## amorphous In-Ga-Zn oxide (In:Ga:Zn = 1:3:6), Zn atom (bonded to 4 O; 2.64 Å from the defect) at interstitial H (charge -1; as a hydroxyl; nearest metals Zn at 2.4 Å, Ga at 2.4 Å, Zn at 2.5 Å, Zn at 2.6 Å and Ga at 2.6 Å)
LAK on r2SCAN geometries results
remark: such values missed their lab check; a learned potential made the glass; metals trap two of the electrons, and in HSE06 such forms are almost never as stable as charge +1; includes a lasting rearrangement of the glass; the sign means little, as η is near 1
⁶⁷Zn quadrupolar coupling constant C_Q: -23.5 MHz